Computed values

We ran rev-vdW-DF2 with spin-orbit coupling on monolayer HfSe2 on a polar monolayer of α-In2Se3-type Ga2Se3 (1×1 on 1×1 cells, the polar layer strained to fit, the polar layer's dipole towards HfSe2, which lies on its fourfold side) (remark: not checked against measurements; rough, as the gap is nearly or fully closed) and found that its valence band offset (HfSe2's edge minus the polar layer's) is -0.305 eV, its valence band edge of HfSe2 relative to the vacuum below the polar layer is -6.309 eV, its conduction band offset (HfSe2's edge minus the polar layer's) is -1.009 eV and its conduction band edge of HfSe2 relative to the vacuum below the polar layer is -6.010 eV.
We ran HISS on a stack of HfO2 on Ga-terminated GaAs(001) (interface 1, the upper cation-terminated (001) face of GaAs against HfO2) (remark: one small model of the interface; the same calculation in HSE06 missed its lab check) and found that its valence band offset (VBM of GaAs less that of amorphous HfO2) is 2.60 eV and its conduction band offset (CBM of amorphous HfO2 less that of GaAs) is 2.13 eV.
We ran TASK on a stack of SiO2 on Si(001) under 1.5% biaxial tension (interface 1) (remark: one small model of the interface; the same calculation in HSE06 missed its lab check) and found that its valence band offset (VBM of Si less that of amorphous SiO2) is 3.34 eV and its conduction band offset (CBM of amorphous SiO2 less that of Si) is 4.43 eV.
When a stack of SiO2 on Si0.75Ge0.25(001) strained to Si (interface 1) is calculated with HSE06 (remark: one small model of the interface; the alloy is an ordered stand-in; this method missed its lab check), the valence band offset (VBM of Si0.75Ge0.25 less that of amorphous SiO2) is 3.75 eV and the conduction band offset (CBM of amorphous SiO2 less that of Si0.75Ge0.25) is 2.81 eV.
We ran TASK on a stack of Si3N4 on the polar faces of Al0.25Ga0.75N (interface 2, the N face, (000-1), of Al0.25Ga0.75N against Si3N4) (remark: one small model of the interface; the same calculation in HSE06 missed its lab check) and found that its valence band offset (VBM of Al0.25Ga0.75N less that of amorphous Si3N4) is -0.58 eV and its conduction band offset (CBM of amorphous Si3N4 less that of Al0.25Ga0.75N) is 1.41 eV.
We ran r2SCAN on a stack of HfO2/SiO2 on Si(001) (model 2) (interface 2, the first interface of SiO2 with HfO2) (remark: one small model of the interface; the same calculation in HSE06 missed its lab check) and found that its valence band offset (VBM of amorphous SiO2 less that of amorphous HfO2) is -0.48 eV and its conduction band offset (CBM of amorphous HfO2 less that of amorphous SiO2) is -1.44 eV.
When polar α-In2Se3-type monolayer In2S3 covered with a monolayer of ZrSe2 (1×1 on 1×1 cells, the polar layer strained to fit, the polar layer's dipole away from ZrSe2, which lies on its sixfold side) is calculated with rev-vdW-DF2 (remark: not checked against measurements; rough, as the gap is nearly or fully closed), the valence band offset (ZrSe2's edge minus the polar layer's) is 1.192 eV, the valence band edge of ZrSe2 relative to the vacuum below the polar layer is -4.401 eV, the conduction band offset (ZrSe2's edge minus the polar layer's) is 0.303 eV and the conduction band edge of ZrSe2 relative to the vacuum below the polar layer is -4.015 eV.
We ran rev-vdW-DF2 on single-layer WS2 stacked on polar single-layer CuBiP2S6 (2×2 on 1×1 cells, the polar layer strained to fit, the polar layer's dipole away from WS2, which lies on its side without the Cu) (remark: not checked against measurements) and found that its valence band offset (WS2's edge minus the polar layer's) is 0.512 eV, its valence band edge of WS2 relative to the vacuum below the polar layer is -5.615 eV, its conduction band offset (WS2's edge minus the polar layer's) is 0.392 eV and its conduction band edge of WS2 relative to the vacuum below the polar layer is -3.739 eV.
We ran r2SCAN on a stack of orthorhombic Hf0.5Zr0.5O2(100) on amorphous SiO2 (interface 1) (remark: one small model of the interface; the same calculation in HSE06 missed its lab check) and found that its valence band offset (VBM of orthorhombic Hf0.5Zr0.5O2 less that of amorphous SiO2) is 0.47 eV and its conduction band offset (CBM of amorphous SiO2 less that of orthorhombic Hf0.5Zr0.5O2) is 1.44 eV.
When a stack of pseudomorphic Ge on Si(001) (interface 1) is calculated with TASK (remark: the same calculation in HSE06 missed its lab check), the valence band offset (VBM of Ge less that of Si) is 0.94 eV.
We ran HISS on a stack of HfO2 on GaN(0001) (interface 1, the Ga face, (0001), of GaN against HfO2) (remark: one small model of the interface; the same calculation in HSE06 missed its lab check) and found that its valence band offset (VBM of GaN less that of amorphous HfO2) is 1.23 eV and its conduction band offset (CBM of amorphous HfO2 less that of GaN) is 1.07 eV.
When single-layer MoSe2 stacked on polar single-layer CuBiP2Se6 (2×2 on 1×1 cells, the polar layer strained to fit, the polar layer's dipole towards MoSe2, which lies on its side with the Cu) is calculated with optB86b-vdW (remark: not checked against measurements), the valence band offset (MoSe2's edge minus the polar layer's) is 0.118 eV, the valence band edge of MoSe2 relative to the vacuum below the polar layer is -5.794 eV, the conduction band offset (MoSe2's edge minus the polar layer's) is 0.355 eV and the conduction band edge of MoSe2 relative to the vacuum below the polar layer is -4.273 eV.